Zr₂VMnGe₂ [P-4m2], chromium on the manganese site, 1 in every 4 substituted by DFT-PBEsol (remark: doubtful) => substitution energy 0.21 eV
BaIr₂Ga₉ [P6/mmm], platinum on the iridium site, 1 in every 4 substituted by SG4 (remark: doubtful: it includes the strain energy of another functional's geometry) => substitution energy 0.22 eV
ordered In₀.₆₂₅Al₀.₃₇₅As₀.₂₅Sb₀.₇₅ [Pm], tellurium on the antimony site (site 1 of 6), 1 in every 12 substituted by optB88-vdW (remark: doubtful: it includes the strain energy of another functional's geometry) => substitution energy -0.11 eV
Ga₂S₂Te, bismuth on the tellurium site in a sheet, 1 in every 12 substituted by rev-vdW-DF2 (remark: doubtful: it includes the strain energy of another functional's geometry) => substitution energy -0.08 eV
ScAgZn2 [Fm-3m], Hf substituting for Sc, 1 in 8 by MACE-MPA-0 (machine-learned potential) => substitution energy 0.71 eV
Ag₂ZnGeTe₄ [I-4], gallium on the germanium site, 1 in every 4 substituted by DFT-HSE06 => substitution energy -0.30 eV
C15 TiCo₂, niobium on the titanium site, 1 in every 8 substituted by DFT-r2SCAN => substitution energy 0.48 eV
RbMnI3 [P63/mmc], Co substituting for Mn, 1 in 6 by DFT-r2SCAN => substitution energy 2.14 eV
CaZnF₅ [C2/c], cadmium on the zinc site, 1 in every 4 substituted by DFT-r2SCAN => substitution energy 0.88 eV
Ga₇Te₁₀ [R32], cadmium on the tellurium site (site 1 of 5), 1 in every 20 substituted by DFT-HSE06 (remark: doubtful: it includes the strain energy of another functional's geometry) => substitution energy 2.93 eV
Pb₆S₅Se [Pmmm], antimony on the sulfur site (site 3 of 3), 1 in every 10 substituted by MACE-MPA-0 (machine-learned potential) => substitution energy 1.63 eV
RuNi3Si8 [Fmmm], In substituting for Si, 1 in 16 by DFT-PBEsol => substitution energy 1.42 eV
Mo₂VSnS₈ [P3m1], bismuth on the molybdenum site (site 1 of 2), 1 in every 6 substituted by MACE-MPA-0 (machine-learned potential) (remark: doubtful: it includes the strain energy of another functional's geometry) => substitution energy 5.13 eV
triclinic BiNbO₄, tantalum on the niobium site (site 2 of 2), 1 in every 4 substituted by optPBE-vdW (remark: doubtful: it includes the strain energy of another functional's geometry) => substitution energy -0.51 eV
B-type Y₂O₃, gadolinium on the yttrium site (site 2 of 3), 1 in every 18 substituted by DFT-r2SCAN => substitution energy 0.38 eV
NaYP₂O₇ [P2₁], antimony on the phosphorus site (site 1 of 2), 1 in every 8 substituted by DFT (LDA) (remark: doubtful: it includes the strain energy of another functional's geometry) => substitution energy 5.30 eV